First-principles data

| Crystal | Space group | Case | Functional | Result |
|---|---|---|---|---|
| MgHgCd<sub>2</sub>Se<sub>4</sub> | I-42m | mobile electrons | r2SCAN + spin-orbit coupling | highest power factor over relaxation time (300 K) 1.3 ×10¹⁰ W/(m K² s); highest power factor over relaxation time (600 K) 3.7 ×10¹⁰ W/(m K² s); highest power factor over relaxation time (900 K) 6.6 ×10¹⁰ W/(m K² s) |
| tetragonal KN3 | I4/mcm | electrons | HSE06 + spin-orbit coupling | highest power factor over relaxation time (with a coefficient of at least 100 microvolt per K, 300 K) 4.7 ×10¹⁰ W/(m K² s) |
| Na3AlAs2 | Ibam | electrons | HSE06 + spin-orbit coupling | highest power factor over relaxation time (with a coefficient of at least 100 microvolt per K, 300 K) 1.6 ×10¹⁰ W/(m K² s); highest power factor over relaxation time (with a coefficient of at least 100 microvolt per K, 600 K) 16 ×10¹⁰ W/(m K² s); highest power factor over relaxation time (with a coefficient of at least 100 microvolt per K, 900 K) 35 ×10¹⁰ W/(m K² s) |
| HfP2O7 | Pa-3 | electrons | r2SCAN + spin-orbit coupling | highest power factor over relaxation time (300 K) 11 ×10¹⁰ W/(m K² s); highest power factor over relaxation time (600 K) 21 ×10¹⁰ W/(m K² s); highest power factor over relaxation time (900 K) 22 ×10¹⁰ W/(m K² s) |
| Ca<sub>4</sub>BiNTe | Cmcm | p-type transport | HSE06 + spin-orbit coupling | highest power factor over relaxation time (with a coefficient of at least 100 microvolt per K, 300 K) 2.1 ×10¹⁰ W/(m K² s) |
| double perovskite La<sub>2</sub>MgTiO<sub>6</sub> | - | p-type transport | HSE06 + spin-orbit coupling | highest power factor over relaxation time (300 K) 12 ×10¹⁰ W/(m K² s); highest power factor over relaxation time (600 K) 22 ×10¹⁰ W/(m K² s); highest power factor over relaxation time (900 K) 25 ×10¹⁰ W/(m K² s) |
| TiO2(B) | C2/m | electrons | HSE06 + spin-orbit coupling | highest power factor over relaxation time (300 K) 9.6 ×10¹⁰ W/(m K² s); highest power factor over relaxation time (600 K) 22 ×10¹⁰ W/(m K² s); highest power factor over relaxation time (900 K) 30 ×10¹⁰ W/(m K² s) |
| Cu2GaAlS4 | I-42m | electrons | HSE06 + spin-orbit coupling | highest power factor over relaxation time (with a coefficient of at least 100 microvolt per K, 300 K) 2.0 ×10¹⁰ W/(m K² s); highest power factor over relaxation time (with a coefficient of at least 100 microvolt per K, 600 K) 6.0 ×10¹⁰ W/(m K² s); highest power factor over relaxation time (with a coefficient of at least 100 microvolt per K, 900 K) 27 ×10¹⁰ W/(m K² s) |